{"formula": "gaseous Mg(NHMe)(NEtMe)", "case": "name: (ethylmethylamido)(methylamido)magnesium", "xc": "binary-encounter-Bethe (BEB) theory on G0W0 levels//ωB97X-D3(BJ)", "remark": "this method missed its lab check", "peak total electron-impact ionisation cross-section [Å²]": 20.8}
{"formula": "InGaZnO4", "sg": "P2/m", "case": "Zn on Ga's site next to a vacancy of Ga, with its cations ordered, net spin 2 μB at charge 0 and 1 μB at charge -1", "xc": "r2SCAN + one-dimensional multiphonon theory with HSE06 coupling", "remark": "the carrier changes its orbital on the way; such values missed their lab check badly, and real capture can be far faster", "direct multiphonon hole capture cross-section at 300 K, charge state -1 [cm²]": 1.9e-14}
{"formula": "single Br atom inserted into amorphous Ta36Si14N50", "case": "in one cell, at the highest saddle of the easiest endless path, with nearby atoms Si 2.23, Si 2.27, Ta 2.72, Ta 2.88, Ta 3.35, Ta 3.38, Ta 3.40 Å away", "xc": "DFT-r2SCAN", "remark": "a learned potential made the glass", "Br net atomic charge (Bader partitioning) [e]": -0.79, "est. partial vol. of Br [Å³]": 12.3, "largest displacement of any host atom (here Ta) [Å]": 1.83}
{"formula": "the reaction H2* → 2 H* on Ru(10-15) precovered with 14.8 H per nm²", "case": "1.35 nm² cell", "xc": "harmonic transition-state theory on rev-vdW-DF2", "remark": "this method missed its lab check on clean surfaces' barriers; the layer has a lower arrangement that the search missed", "log10 of the reactive sticking coefficient at 300 °C, neglecting site blocking by the layer": -0.1}
{"formula": "product complex of the gas-phase ligand exchange Co(acac)2 + SiH(CH3)3 → CoH(acac) + Si(CH3)3(OC(CH3)(CHC(CH3)(O)))", "case": "quartet; acac: acetylacetonate", "xc": "ωB97X-D3(BJ)", "ΔS(298 K, 1 bar) relative to separated reactants [J/(mol K)]": -156.3, "sum of Hirshfeld charges on the atoms of the first reactant [e]": 0.01, "spin density summed over the first reactant's atoms": 2.92}
{"formula": "A-La2O3", "case": "substitutional Cr on the La site (CrLa), charge -2, spin 5/2, about C1 symmetry, nucleus: Cr with 2 O at 2.03 Å, part of the defect and with the most spin", "xc": "DD-PBE0 on HSE06 geometries", "remark": "transition-metal guests' couplings missed their lab check; this charge is never the stable one; the ground state is unsure; the orbital term is left out, and may be large", "⁵³Cr isotropic hyperfine parameter a [MHz]": -19.1, "chromium-53 anisotropic hyperfine coupling T (A∥ = a_iso + 2T) [MHz]": -0.87}
{"formula": "rutile TiO2", "case": "defect pair of substitutional Mg on the Ti site and substitutional Mg on the Ti site (MgTi–MgTi), charge -1, spin 1/2, about C1 symmetry, nucleus: O with 3 Ti at 1.90 to 2.01 Å, 2.53 Å from the atom with the most spin", "xc": "PBEsol on HSE06 geometries", "remark": "this charge is never the stable one; the sign means little, as η is near 1", "oxygen-17 quadrupole coupling constant (QCC) [MHz]": 1.12}
{"formula": "Cu(CH3C(O)CHC(CH2)O)(acac) adsorbed on Al/Cu-terminated θ-CuAl2(101)", "case": "acac: acetylacetonate", "xc": "rev-vdW-DF2", "remark": "some starts fell apart, so it may be short-lived", "Bader charge on the adsorbate (net) [e]": -2.76, "ΔWF on adsorption, 1.88 nm² per adsorbate [eV]": -1.04, "highest harmonic vibrational frequency of the adsorbate [cm-1]": 3119}
{"formula": "β-Si3N4(0001) at 6.0 Si-H/nm² plus 6.0 NH/nm²", "case": "etch step (*N)2(*NH)SiH + HCl(g) → (*N)2SiHCl···*NH2 (HCl adding across the Si-N back bond (to *NH)), simulation box with 1.50 nm² in-plane area", "xc": "r2SCAN+rVV10", "ΔZPE_ads (before reaction) [eV]": 0.05}
{"formula": "reaction CHCCHCHO* + O* → CHCCHCO* + OH* on the Rh(100) surface", "xc": "harmonic transition-state theory on RPBE//rev-vdW-DF2", "lg(k_f/s⁻¹) at 200 °C, site-normalised, unit coverages": 0.4, "lg(k_f/s⁻¹) at 300 °C, site-normalised, unit coverages": 2.6, "lg(k_f/s⁻¹) at 400 °C, site-normalised, unit coverages": 4.2, "log10 of the reverse rate constant in s⁻¹ at 300 °C, per site at unit coverages": -0.9}
{"formula": "surface reaction SiH3Cl_ad → SiH3_ad + Cl_ad on Si-terminated Mo3Si(110) in the presence of 17.0 coadsorbed O per nm²", "case": "slab area 1.35 × 10⁻¹⁴ cm² per cell", "xc": "harmonic transition-state theory on optB88-vdW//rev-vdW-DF2", "remark": "the same calculation in rev-vdW-DF2 missed its lab check on clean surfaces' barriers; the surface itself rearranges; the layer rearranges into a lower form than its reference; it may split as it lands; the layer has a lower arrangement that the search missed; the barrier may be too high, as the path starts above the reactants' lowest state; counts from the reactant's rearranged layer; the top may be too high, as its layer is in a higher form than the reactant's; the search may have missed a lower arrangement of the layer; may include a further rebuilding of the surface", "log10 k_f(200 °C) in s⁻¹": -19.5, "log10 k_f(300 °C) in s⁻¹": -14.2, "log10 k_f(400 °C) in s⁻¹": -10.4}
{"formula": "amorphous phase of In-Ga-Zn-O with 1:3:6 cation stoichiometry", "case": "O atom (bonded to 1 In, 1 Ga and 1 Zn; 2.14 Å from the defect) at interstitial H (charge -1; as a hydroxyl; nearest metals Zn at 2.5 Å, Ga at 2.5 Å, Zn at 2.5 Å, Ga at 2.7 Å and Zn at 3.0 Å)", "xc": "DFT-r2SCAN", "remark": "such values missed their lab check; a learned potential made the glass; metals trap two of the electrons, and in HSE06 such forms are almost never as stable as charge +1; includes a lasting rearrangement of the glass", "C_Q(¹⁷O) [MHz]": 4.46, "η (EFG)": 0.20}
{"formula": "the aqueous cleavage of the Si-N bond of Si(NHSiH3)(NH2)2-NHSiH3 (a cluster model of silicon nitride) by water (helped by NH3)", "case": "3 further explicit waters, etchant at 1 mol/L, associative path", "xc": "LC-ωPBE-D3(BJ)/SMD//B3LYP-D4", "remark": "this method missed its lab check; in ωB97M-V/SMD it lies below a neighboring minimum, so is no barrier from that side", "ΔG(separated reactants → TS2) at 25 °C with 2 H transfers in TS2 [kJ/mol]": 54.4, "G(TS4) − G(separated reactants) for Si-N cleavage at 25 °C [kJ/mol]": 31.0}
{"formula": "GaAs", "sg": "F-43m", "case": "Mn on Ga's site at the As core of the Lomer edge dislocation, Burgers vector 1/2⟨110⟩, line along ⟨110⟩, glide plane (001), core structure: 5/7 ring, one defect per 16.0 Å of line", "xc": "HSE06 on r2SCAN geometries", "remark": "the same calculation in r2SCAN missed its lab check in Si; includes the potential of a charged line, which depends on the cell; the crystal between the cell's cores is strongly sheared", "binding energy to the dislocation in charge state -1 (positive = attractive) [eV]": 1.13}
{"formula": "ZnF2 surface with (110) orientation", "case": "ligand transfer F* + SiCl(CH3)3 → Cl* + SiF(CH3)3, which hands Cl to a top Zn atom (originally bonded to 5 F), periodic surface cell, 1.65 nm² in area", "xc": "rev-vdW-DF2//r2SCAN+rVV10", "remark": "not checked against measurements", "energy of the most stable bound state found, relative to the separated reactants [eV]": -1.58, "reaction energy from the strongest-bound state located to the separated products [eV]": 0.95}
{"formula": "rock salt MgO", "case": "interstitial He diffusion, path: the lowest for long-range travel, charge 0", "xc": "DFT-PBEsol", "remark": "not checked against measurements", "migration energy barrier [eV]": 0.76, "activation volume for migration (positive when the barrier increases with pressure) [Å³]": 3.3, "biaxial strain sensitivity of the activation energy for migration, (001) plane, tension positive, signed minimum over orientations [meV/%]": -188, "highest slope of migration energy vs. tensile biaxial strain in the (001) plane among hop orientations [meV/%]": 27, "lowest (signed) strain coefficient of the migration energy among orientations, under uniaxial tension along [110] [meV/%]": -125, "largest (most positive) strain coefficient of the migration energy among orientations, under uniaxial tension along [110] [meV/%]": 12}
{"formula": "CuI + SiHCl3 → Cu(SiCl3) + HI (silylation, gas phase)", "xc": "PW6B95-D3(BJ)//ωB97X-D3(BJ)", "remark": "not checked against measurements", "enthalpy of reaction at 298 K [kJ/mol]": 90.9}
{"formula": "alpha-quartz SiO2", "sg": "P3221", "case": "Mg on Si's site next to P on Si's site, net spin 0 μB at charge +1 and 1 μB at charge 0, in a metastable form at charge 0", "xc": "DD-r2SCAN", "remark": "it has rearranged away from the named sites; a lower electronic state was found; such values missed their lab check", "E_rel (q = +1, from the q = 0 geometry) [eV]": 3.68, "E_rel (q = 0, from the q = +1 geometry) [eV]": 6.22}
{"formula": "outward diffusion of F at the Si-terminated tetragonal MoSi2(112) surface", "case": "the most weakly bound atom of an adsorbed layer of 9.7 F atoms/nm² (8 per cell), with the others left on the surface, from its most stable site 2.15 to 4.3 Å deep to that up to 2.15 Å deep", "xc": "rev-vdW-DF2", "remark": "not checked against measurements; a whole plane shifted sideways, so it may depend on the slab's size; a lower route may have been missed", "overall energy barrier without zero-point correction [eV]": 0.52, "shift in activation energy due to zero-point vibrations [eV]": -0.02, "frequency factor at 300 °C [s⁻¹]": 6.6e+12}
{"formula": "2H-AlN", "case": "defect pair of substitutional Zn on the Al site and an interstitial H atom (Zn_Al–H_i), total magnetization (μB): 1 for q = -1, 0 for q = -2", "xc": "DD-r2SCAN + one-dimensional multiphonon theory with HSE06 coupling", "remark": "one charge is never the lowest (negative U); the pair isn't bound at some charges; from an extrapolated curve; other routes probably dominate; such values missed their lab check badly, and real capture can be far faster", "direct multiphonon hole capture cross-section at 300 K, charge state -2 [cm²]": 4.5e-22}
{"formula": "cubic GaP", "case": "substitutional Sn on the P site (SnP), charge +1, spin 1, about C3v symmetry, nucleus: P with 4 Ga at 2.35 to 2.36 Å, 7.72 Å from the atom with the most spin, mean of 6 alike", "xc": "PBEsol on HSE06 geometries", "remark": "the ground state is unsure; the isotropic part lacks core polarization; in a test radical the isotropic part was over 25% off the all-electron value", "isotropic hfcc a(³¹P) [MHz]": 6.25, "dipolar ³¹P hyperfine coupling T (A∥ = A_iso + 2T) [MHz]": 5.06}
{"formula": "an O vacancy near the interface of amorphous ZrO2 on amorphous Al2O3", "case": "2.0 Å into the amorphous ZrO2 from interface 1, at a site bonded to 3 Zr", "xc": "DFT-HSE06", "remark": "one site in one model; a metastable level; the glass itself may hold the carrier; a nearby site is lower; a lower state of another sort isn't counted; this method missed its lab check; includes rebonding", "E − E_V of amorphous ZrO2 for the vertical +1 → 0 transition [eV]": 5.14, "ionic relaxation energy in charge state 0 after a vertical transition from charge state +1 [eV]": 0.93, "E − E_V of amorphous ZrO2 for the vertical 0 → +1 transition [eV]": 3.06, "ionic relaxation energy in charge state +1 after a vertical transition from charge state 0 [eV]": 1.14, "configuration-coordinate difference ΔQ between the +1 and 0 charge states [amu^½ Å]": 9.0}
{"formula": "alpha-Al2O3", "case": "substitutional Se on the O site (SeO), charge +1, spin 1/2, about C2 symmetry, nucleus: O with 4 Al at 1.83 to 2.11 Å, 2.77 Å from the atom with the most spin, mean of 2 alike", "xc": "DFT-HSE06", "remark": "this charge is never the stable one", "smallest-magnitude principal value of the ¹⁷O hyperfine tensor [MHz]": -3.12, "oxygen-17 hyperfine interaction tensor eigenvalue with the middle absolute value [MHz]": -3.30, "largest-magnitude principal value of the ¹⁷O hyperfine tensor [MHz]": -11.2, "core-polarization contribution to the ¹⁷O isotropic hyperfine coupling constant [MHz]": 1.79}
{"formula": "cubic Y2O3", "sg": "Ia-3", "case": "substitutional Bi on the Y site (BiY), 6-coordinate Y site, mean Y–O bond length 2.28 Å, spin-only moments 1 μB (charge +1) and 0 μB (charge 0)", "xc": "HISS + one-dimensional multiphonon theory with HSE06 coupling", "remark": "one charge is never the lowest (negative U); the host also self-traps holes; such values missed their lab check badly, and real capture can be far faster", "direct multiphonon hole capture cross-section at 300 K, charge state 0 [cm²]": 2.9e-18}